First-principles data

DD-PBE0 run on an O vacancy in amorphous In-Ga oxide (In:Ga = 1:1), 180-atom sample no. 2, Fermi level at the conduction band minimum, against ½O2 (remark: a learned potential made the glass; not checked against measurements; corrected for the glass's own relaxation) finished: E_f + E_m (lowest formation energy, long-range migration barrier), q = +2 = 4.22 eV
r²SCAN run on interstitial H in amorphous In-Ga-Zn oxide (In:Ga:Zn = 1:2:1), 171-atom sample no. 5, Fermi level at the conduction band minimum, against ½H2 (remark: a learned potential made the glass; the activation energy is too high, to judge by measurements) finished: E_f + E_m (lowest formation energy, long-range migration barrier), q = +1 = 0.33 eV
HISS run on H interstitial in amorphous InGaZnO4 (cooling rate 270 K/ps), 168-atom sample no. 5, Fermi level at the conduction band minimum, against ½H2 (remark: a learned potential made the glass; the activation energy is too high, to judge by measurements; the highest saddle's energy is only estimated) finished: E_f + E_m (lowest formation energy, long-range migration barrier), q = +1 = 0.40 eV
DD-PBE0 run on oxygen vacancy (V_O) in amorphous gallium zinc oxide with Ga:Zn = 1:5, 150-atom sample no. 6, Fermi level at the conduction band minimum, against ½O2 (remark: a learned potential made the glass; not checked against measurements; corrected for the glass's own relaxation) finished: E_f + E_m (lowest formation energy, long-range migration barrier), q = +2 = 4.85 eV
DD-PBE0 run on interstitial hydrogen in amorphous indium gallium zinc oxide (In:Ga:Zn = 3:2:1), 174-atom sample no. 5, Fermi level at the conduction band minimum, against ½H2 (remark: a learned potential made the glass; the activation energy is too high, to judge by measurements) finished: E_f + E_m (lowest formation energy, long-range migration barrier), q = +1 = 0.50 eV
HSE06 run on oxygen vacancy (V_O) in amorphous gallium zinc oxide with Ga:Zn = 5:1, mean over samples, Fermi level at the conduction band minimum, against ½O2 (remark: a learned potential made the glass; not checked against measurements) finished: E_f + E_m (lowest formation energy, long-range migration barrier), q = +2 = 5.11 eV
HSE06 run on oxygen vacancy (V_O) in amorphous gallium zinc oxide with Ga:Zn = 1:1, 162-atom sample no. 6, Fermi level at the conduction band minimum, against ½O2 (remark: a learned potential made the glass; not checked against measurements) finished: E_f + E_m (lowest formation energy, long-range migration barrier), q = +2 = 5.08 eV
HSE06 (relaxed in HSE06) run on V_O in amorphous In-Ga-Zn-O (In:Ga:Zn = 10:1:1 at. ratio), 177-atom sample no. 7, Fermi level at the conduction band minimum, against ½O2 (remark: a learned potential made the glass; not checked against measurements; the highest saddle's energy is only estimated; corrected for the glass's own relaxation) finished: E_f + E_m (lowest formation energy, long-range migration barrier), q = +2 = 2.56 eV
r²SCAN run on V_O in amorphous In-Ga-Zn-O (In:Ga:Zn = 2:1:2 at. ratio), 161-atom sample no. 7, Fermi level at the conduction band minimum, against ½O2 (remark: a learned potential made the glass; not checked against measurements) finished: E_f + E_m (lowest formation energy, long-range migration barrier), q = +2 = 3.01 eV
HSE06 run on interstitial hydrogen in amorphous indium gallium zinc oxide (In:Ga:Zn = 3:1:1), 168-atom sample no. 3, Fermi level at the conduction band minimum, against ½H2 (remark: a learned potential made the glass; the activation energy is too high, to judge by measurements; corrected for the glass's own relaxation) finished: E_f + E_m (lowest formation energy, long-range migration barrier), q = +1 = 0.07 eV
HSE06 run on interstitial H in amorphous In-Zn oxide (In:Zn = 5:1), 174-atom sample no. 5, Fermi level at the conduction band minimum, against ½H2 (remark: a learned potential made the glass; the activation energy is too high, to judge by measurements) finished: E_f + E_m (lowest formation energy, long-range migration barrier), q = +1 = -0.24 eV
DD-PBE0 run on an O vacancy in amorphous In-Zn oxide (In:Zn = 1:2), 156-atom sample no. 1, Fermi level at the conduction band minimum, against ½O2 (remark: a learned potential made the glass; not checked against measurements) finished: E_f + E_m (lowest formation energy, long-range migration barrier), q = +2 = 3.56 eV
DD-PBE0 run on V_O in amorphous In-Ga-Zn-O (In:Ga:Zn = 2:1:3 at. ratio), 162-atom sample no. 4, Fermi level at the conduction band minimum, against ½O2 (remark: a learned potential made the glass; not checked against measurements; corrected for the glass's own relaxation) finished: E_f + E_m (lowest formation energy, long-range migration barrier), q = +2 = 3.73 eV
r²SCAN run on interstitial hydrogen in amorphous indium gallium zinc oxide (In:Ga:Zn = 1:3:2), 168-atom sample no. 5, Fermi level at the conduction band minimum, against ½H2 (remark: a learned potential made the glass; the activation energy is too high, to judge by measurements) finished: E_f + E_m (lowest formation energy, long-range migration barrier), q = +1 = 0.40 eV
HSE06 run on interstitial hydrogen in amorphous indium gallium zinc oxide (In:Ga:Zn = 3:1:2), 168-atom sample no. 4, Fermi level at the conduction band minimum, against ½H2 (remark: a learned potential made the glass; the activation energy is too high, to judge by measurements) finished: E_f + E_m (lowest formation energy, long-range migration barrier), q = +1 = -0.16 eV
HSE06 run on interstitial hydrogen in amorphous indium gallium zinc oxide (In:Ga:Zn = 5:1:6), 162-atom sample no. 4, Fermi level at the conduction band minimum, against ½H2 (remark: a learned potential made the glass; the activation energy is too high, to judge by measurements) finished: E_f + E_m (lowest formation energy, long-range migration barrier), q = +1 = 0.07 eV